First-principles data

r²SCAN gives NbAgAu2 in No. 123 a Re(ε) at 633 nm of -11 and an ε2 at 633 nm of 18.